First-principles data

Compound & Space group & System & Functional & Remark & Result \\
\hline
orthorhombic CoTa2S5 & Cmcm & - & r²SCAN + SOC & - & Ta orbital moment for magnetization along the b axis -0.018 Bohr magnetons \\
hexagonal Cs6HgS4 & P6_3mc & - & r²SCAN+rVV10 & - & principal component of the electric field gradient at the mercury site 2.31 ×10²¹ V/m²; asymmetry parameter of the electric field gradient at Hg 0.00; abs(CQ) for Hg 21.6 MHz; highest NQR transition frequency for Hg 10.8 MHz \\
triclinic AgTcO4F & P-1 & - & r²SCAN+rVV10 shifted to the HSE06 gap & - & refractive index n (λ → ∞) 2.47; ε∞ 6.16; RI at 589 nm 3.62; Δn (long-wavelength limit) 0.568; birefringence at 589 nm 1.877; threshold energy for direct absorption of 1 per micrometer 1.90 eV \\
Na4Al3Si3O12 & P-43n & - & HSE & - & calculated VBM–CBM gap 0.94 eV \\
tetragonal CeIrAl4Si2 & P4/mmm & - & r²SCAN & - & principal component of the electric field gradient at the iridium site 10.2 ×10²¹ V/m²; asymmetry parameter of the electric field gradient at Ir 0.26; abs(CQ) for Ir 202 MHz; highest NQR transition frequency for Ir 102 MHz \\
pyrochlore lanthanum hafnium oxide & - & Nb_Hf & HSE & - & trap depth Ec − Et (-2/-3) 0.85 eV \\
cubic Ba2Sr6RhIr & Fm-3m & - & r²SCAN & - & principal component of the electric field gradient at the barium site 0.00 ×10²¹ V/m²; principal component of the electric field gradient at the strontium site -8.54 ×10²¹ V/m²; asymmetry parameter of the electric field gradient at Sr 0.00; abs(CQ) for Sr 63.0 MHz; highest NQR transition frequency for Sr 10.5 MHz; principal component of the electric field gradient at the rhodium site 0.00 ×10²¹ V/m² \\
TbVO3 & P21/c & - & r²SCAN+U & 4f levels left out; 4f moments left out & linear pressure coefficient of Eg -4.8 meV/GPa; calculated hydrostatic deformation potential of the gap (dE_g/dlnV) 0.96 eV; calculated change in the smallest direct energy gap per unit volumetric strain 0.78 eV; d(log moment)/d(log volume) 0.27; bulk modulus B 201 GPa \\
orthorhombic Sr2ZrO4 & Pbam & Nb_Zr & r²SCAN with HSE06 band edges & - & crossing-point barrier for nonradiative multiphonon hole capture by the center in charge state 0 1.47 eV \\
I-42m Zr3GeO8(001) on P-3m1 CaCd2P2(0001) & - & - & r²SCAN+rVV10 with HSE06 band edges & - & valence band offset (Zr3GeO8 relative to CaCd2P2) -4.56 eV; conduction band offset (Zr3GeO8 relative to CaCd2P2) -0.46 eV \\
kermesite (antimony oxysulfide) & P-1 & vanadium dopant on a Sb site, crystallographic site 2i, (x, y, z) = (0.04, 0.67, 0.13) & r²SCAN+rVV10 with HSE06 band edges & further charges may be stable & crossing-point barrier for nonradiative multiphonon hole capture by the center in charge state 0 0.10 eV; peak photon energy emitted if hole capture by the 0 charge state is radiative 0.51 eV \\
orthorhombic La2Co3 & Cmce & - & r²SCAN + SOC & - & La orbital moment for magnetization along the b axis -0.014 Bohr magnetons; m_orb(La) for M ∥ c -0.011 Bohr magnetons \\
orthorhombic Sr2In2O5(100)/cubic AlAs(110) interface & - & - & r²SCAN+rVV10 & - & work of separation 1.98 J/m²; interface dipole -2.86 eV \\
tetragonal MnCo2ZnC & P4/mmm & - & r²SCAN + SOC & - & m_orb(Mn) for M ∥ c 0.014 Bohr magnetons; m_orb(Zn) for M ∥ c -0.003 Bohr magnetons; m_orb(C) for M ∥ c -0.002 Bohr magnetons; m_orb(Mn) for M ∥ a 0.019 Bohr magnetons \\
rhombohedral NpNCl & R-3m & 237Np Mössbauer spectroscopy & r²SCAN+rVV10 & - & isomeric shift of Np referred to NpAl2 -8 mm/s \\
Sb(0001) on B-ended ScB2(0001) (aluminium diboride structure) & - & - & r²SCAN+rVV10 & - & min(W_sep, 2γ_metal) 0.43 J/m² \\
I4/mcm Hf2Si(101) on Pnma BiF3(010) & - & - & r²SCAN+rVV10 with HSE06 band edges & this method failed a lab check: a barrier's change between two metals on one substrate & electron Schottky barrier 1.72 eV \\
orthorhombic La2PdGa3 & Fmmm & - & r²SCAN & - & Pugh ratio (K/G) 3.98 \\
monoclinic Ni4IrCu3 & P2/c & - & r²SCAN + SOC & - & orbital magnetic moment of iridium with spins along [3 0 −2] 0.074 Bohr magnetons; μ_orb of Ir (spins ∥ [1 0 0.44]) 0.086 Bohr magnetons \\
1T-titanium(IV) telluride & P-3m1 & - & r²SCAN0 & - & magnetic moment per atom 0.00 Bohr magnetons per atom \\
tetragonal CrNi15Sb4 & P4/mmm & - & r²SCAN + SOC & - & m_orb(Cr) for M ∥ c 0.018 Bohr magnetons; m_orb(Cr) for M ∥ a 0.016 Bohr magnetons \\
triclinic RbY6C2Br12 & P-1 & - & r²SCAN+rVV10 & - & minimum C–C interatomic distance 1.42 Å; first-neighbor distance r(Y–C) 2.19 Å; first-neighbor distance r(Y–Br) 2.76 Å; first-neighbor distance r(Rb–Br) 3.59 Å \\
LiAc2TcO6 & P21/c & - & r²SCAN shifted to the HSE06 gap & - & RI at 589 nm 1.27; α_direct at λ = 589 nm 5.7 per μm \\
tetragonal VRh2Pd & P4/mmm & - & r²SCAN & - & antiferromagnetic ordering temperature 210 K; Weiss temperature θW 198 K; total magnon bandwidth W_mag 244 meV \\
tetragonal FeRuAl2 & I4/mmm & - & r²SCAN & - & electronic DOS at the Fermi energy 0.65 per eV per atom \\
NiSnOS & P-1 & - & r²SCAN shifted to the HSE06 gap & - & refractive index n (λ → ∞) 3.13; ε∞ 9.81; RI at 589 nm 4.36; Δn (long-wavelength limit) 0.311; birefringence at 589 nm 0.934; threshold energy for direct absorption of 1 per micrometer 2.03 eV \\
Ruddlesden-Popper distrontium titanate & I4/mmm & at the r2SCAN geometry & evGW0 & - & calculated direct band gap 4.53 eV \\
triclinic La6IrBr10 & P-1 & - & r²SCAN+rVV10 & - & calculated VBM–CBM gap 0.25 eV \\
tetragonal YTaIr2Al & I-4m2 & 193Ir Mössbauer spectroscopy & r²SCAN & - & quadrupolar splitting for Ir -3.90 mm/s; principal component of the electric field gradient at the iridium site -23.4 ×10²¹ V/m²; asymmetry parameter of the electric field gradient at Ir 0.70 \\
trigonal Sr3RhTi2O9 & P-3m1 & - & r²SCAN & - & spin-wave stiffness constant D 620 meV Å²; exchange stiffness parameter 1.4 pJ/m \\
Ag2CuSbS4 & I-42m & - & GW (G₀W₀@HSE06) & - & calculated direct band gap 0.99 eV \\
SrZrF6 & Cmme & interstitial Sr & HSE & further charges may be stable & trap depth Ec − Et (+1/0) 0.91 eV \\